Computed values

KYSiS4 (P21), at 300 K
functional: DFT-r2SCAN
median group velocity of heat-carrying phonons along the direction of highest thermal conductivity: 2.0 km s⁻¹
median phonon lifetime (heat-carrying modes, κ<sub>max</sub> direction): 5.0 ps

BiZnO2F (P4mm), at 300 K
functional: r²SCAN+rVV10
median velocity of phonons carrying heat along the worst-conducting direction: 1.6 km s⁻¹
median phonon scattering time for heat-carrying modes in the direction of poorest heat conduction: 33 ps

VSb3Se8 (R-3m), at 600 K
functional: r²SCAN+rVV10
median group velocity of heat-carrying phonons along the direction of highest thermal conductivity: 1.9 km s⁻¹
median phonon lifetime (heat-carrying modes, κ<sub>max</sub> direction): 9.8 ps

rhombohedral bismuth sulphide (R-3m, rhombohedral), temperature: 300 K
functional: r²SCAN+rVV10
median group velocity of heat-carrying phonons along the direction of highest thermal conductivity: 1.4 km s⁻¹
median phonon lifetime (heat-carrying modes, κ<sub>max</sub> direction): 14 ps

trigonal molybdenum sulfoselenide (P-3m1, trigonal), temperature: 300 K
functional: r²SCAN+rVV10
median velocity of phonons carrying heat along the worst-conducting direction: 1.4 km s⁻¹
median phonon scattering time for heat-carrying modes in the direction of poorest heat conduction: 72 ps

BaAu2GeS4 (C2221), at 600 K
functional: DFT-r2SCAN
median velocity of phonons carrying heat along the worst-conducting direction: 0.82 km s⁻¹
median phonon scattering time for heat-carrying modes in the direction of poorest heat conduction: 5.4 ps

monoclinic GeSe<sub>2</sub>O<sub>6</sub> (P2<sub>1</sub>/c, monoclinic), temperature: 300 K
functional: DFT-r2SCAN
median group velocity of heat-carrying phonons along the direction of highest thermal conductivity: 2.4 km s⁻¹
median phonon lifetime (heat-carrying modes, κ<sub>max</sub> direction): 16 ps

orthorhombic W<sub>2</sub>O<sub>11</sub>P<sub>2</sub> (Pnma, orthorhombic), temperature: 600 K
functional: DFT-r2SCAN
median group velocity of heat-carrying phonons along the direction of highest thermal conductivity: 1.9 km s⁻¹
median phonon lifetime (heat-carrying modes, κ<sub>max</sub> direction): 1.1 ps

rhombohedral UNa<sub>8</sub>O<sub>6</sub> (R-3, rhombohedral), temperature: 600 K
functional: r²SCAN+rVV10
median velocity of phonons carrying heat along the worst-conducting direction: 2.0 km s⁻¹
median phonon scattering time for heat-carrying modes in the direction of poorest heat conduction: 24 ps

GaAlS3 (Cmc21), at 600 K
functional: r²SCAN+rVV10
median group velocity of heat-carrying phonons along the direction of highest thermal conductivity: 2.5 km s⁻¹
median phonon lifetime (heat-carrying modes, κ<sub>max</sub> direction): 4.6 ps

monoclinic CrP<sub>2</sub>O<sub>8</sub> (C2/c, monoclinic), temperature: 600 K
functional: DFT-r2SCAN
median velocity of phonons carrying heat along the worst-conducting direction: 2.0 km s⁻¹
median phonon scattering time for heat-carrying modes in the direction of poorest heat conduction: 2.9 ps

ZrPO4 (Cm), at 300 K
functional: DFT-r2SCAN
median group velocity of heat-carrying phonons along the direction of highest thermal conductivity: 2.9 km s⁻¹
median phonon lifetime (heat-carrying modes, κ<sub>max</sub> direction): 6.6 ps

trigonal IrMgAgF<sub>6</sub> (P-31c, trigonal), temperature: 300 K
functional: DFT-r2SCAN
median group velocity of heat-carrying phonons along the direction of highest thermal conductivity: 1.3 km s⁻¹
median phonon lifetime (heat-carrying modes, κ<sub>max</sub> direction): 5.4 ps

tetragonal cadmium diarsenide (I4<sub>1</sub>22, tetragonal), temperature: 300 K
functional: r²SCAN+rVV10
median velocity of phonons carrying heat along the worst-conducting direction: 1.5 km s⁻¹
median phonon scattering time for heat-carrying modes in the direction of poorest heat conduction: 40 ps

trigonal TaBaSbO<sub>6</sub> (P-31c, trigonal), temperature: 600 K
functional: DFT-r2SCAN
median group velocity of heat-carrying phonons along the direction of highest thermal conductivity: 2.1 km s⁻¹
median phonon lifetime (heat-carrying modes, κ<sub>max</sub> direction): 4.3 ps

monoclinic ditantalum pentoxide (C2/m, monoclinic), temperature: 300 K
functional: DFT-r2SCAN
median group velocity of heat-carrying phonons along the direction of highest thermal conductivity: 4.4 km s⁻¹
median phonon lifetime (heat-carrying modes, κ<sub>max</sub> direction): 2.3 ps